DFT results

* ZnSnSb2 (space group I-42d): r²SCAN+rVV10 elongation of the equilibrium shape 1.01, flatness of the equilibrium shape 1, share of the equilibrium shape on its main form of face 42 %, mean surface energy of the equilibrium shape 0.676 J/m², formation energy of a 5 nm particle 0.079 eV per atom, sphericity of the equilibrium shape 0.97
* orthorhombic Ca₃Mn₂O₇ (space group Cmc2₁): r2SCAN meta-GGA elongation of the equilibrium shape 1.06, share of the equilibrium shape on its main form of face 40 %
* N1 Zn1 Zr2 (space group Cmcm): r2SCAN meta-GGA elongation of the equilibrium shape 1.05, flatness of the equilibrium shape 1.08, share of the equilibrium shape on its main form of face 33.3 %, mean surface energy of the equilibrium shape 1.77 J/m², formation energy of a 5 nm particle -0.926 eV per atom, sphericity of the equilibrium shape 0.92
* LaZnGa (space group P63mc): r²SCAN+rVV10 elongation of the equilibrium shape 1, flatness of the equilibrium shape 1.24, mean surface energy of the equilibrium shape 1.216 J/m², formation energy of a 5 nm particle -0.397 eV per atom, sphericity of the equilibrium shape 0.92
* Hf3Ge (space group P42/n): r2SCAN meta-GGA elongation of the equilibrium shape 1.02, flatness of the equilibrium shape 1, share of the equilibrium shape on its main form of face 19 %, mean surface energy of the equilibrium shape 1.999 J/m², formation energy of a 5 nm particle -0.207 eV per atom, sphericity of the equilibrium shape 0.97
* N1 O2 Zr8 (space group P3̄m1): r2SCAN meta-GGA elongation of the equilibrium shape 1, flatness of the equilibrium shape 1.04, share of the equilibrium shape on its main form of face 40 %, mean surface energy of the equilibrium shape 1.55 J/m², formation energy of a 5 nm particle -1.158 eV per atom, sphericity of the equilibrium shape 0.93
* Ni3 Ti2 Zn1 (space group P3̄m1): r2SCAN meta-GGA elongation of the equilibrium shape 1, flatness of the equilibrium shape 1.02, share of the equilibrium shape on its main form of face 43.8 %, mean surface energy of the equilibrium shape 1.91 J/m², formation energy of a 5 nm particle -0.190 eV per atom, sphericity of the equilibrium shape 0.93
* C2 Zn1 Zr4 (space group Cmcm): r2SCAN meta-GGA elongation of the equilibrium shape 1.03, flatness of the equilibrium shape 1.057, share of the equilibrium shape on its main form of face 40 %, mean surface energy of the equilibrium shape 1.95 J/m², formation energy of a 5 nm particle -0.434 eV per atom, sphericity of the equilibrium shape 0.92